Formula & Case & Theory & Remark & Isotropic ²⁹Si hyperfine coupling a [MHz] & Axial ²⁹Si hyperfine coupling b (A∥ = a + 2b) [MHz] \\
\hline
4H-SiC & ruthenium replacing silicon, 4H polytype, charge +1, spin 1/2, on the hexagonal site of Si, about C1 symmetry, nucleus: Si with 4 C at 1.88 to 1.90 Å, 3.12 Å from the atom with the most spin & r2SCAN on HSE06 geometries & sensitive to the k-mesh; the isotropic part lacks core polarization & -11.5 & -3.88 \\
Si-I & selenium–aluminum complex ($\mathrm{Se_{Si}}$–$\mathrm{Al_{Si}}$), charge 0, spin 1/2, about C3v symmetry, nucleus: Si with 3 Si at 2.34 Å and 1 Se at 2.50 Å, with the most spin, mean of 3 alike & HSE06 hybrid DFT & probably depends on the cell's size; the isotropic part lacks core polarization & -29.5 & -12.8 \\